When NiCr₂O₆ (No. 2) is calculated with r2SCAN+U, the maximum integrated spin magnetization within an atomic sphere is 1.63 μ_B.
We ran r2SCAN+rVV10 on NaEu₄S₅ (No. 87) and found that its mean atomic volume is 25 A^3/atom.
When Zr₄AlC₂P (No. 187) is calculated with r²SCAN, the maximum ρλ over the transport axes is 107 ×10⁻¹⁶ Ω m².
We ran HSE on tetragonal BiOI and found that its theoretical smallest direct gap is 2.63 eV, its theoretical band gap with SOC is 1.89 eV and its theoretical lowest direct bandgap including spin-orbit interaction is 1.96 eV. In the lab, it shows a smallest direct gap of 1.94 eV (298 K, optical absorption) and a band gap of 1.75 eV (tetragonal matlockite (PbFCl type)).
When Zr3CoIn (C2/m) is calculated with r²SCAN, the elastic constant C11 is 136 GPa, the elastic constant C12 is 61.1 GPa, the elastic constant C13 is 79.8 GPa, the elastic constant C22 is 154 GPa, the elastic constant C23 is 96.3 GPa and the elastic constant C33 is 161 GPa.
When Sr₂OIBr (No. 12) is calculated with r2SCAN+rVV10, the average partial charge on strontium by Bader partitioning is 1.55 e, the average partial charge on oxygen by Bader partitioning is -1.49 e, the average partial charge on iodine by Bader partitioning is -0.80 e and the average partial charge on bromine by Bader partitioning is -0.81 e.
We ran r²SCAN on CaGaSi (No. 109) and found that its magnitude of C_Q(Ga) is 6.99 MHz, its Ga NQR frequency ν_NQR (highest line) is 4.02 MHz, its silicon electric field gradient (V_zz) is -2.41 ×10²¹ V/m² and its silicon electric field gradient (EFG) asymmetry parameter is 0.33.
We ran r²SCAN on NpBe13 (Fm-3c) and found that its ω_p is 3.07 eV, its RMS Fermi velocity is 4.50 ×10⁵ m/s and its ρ_0 × λ is 25.4 ×10⁻¹⁶ Ω m².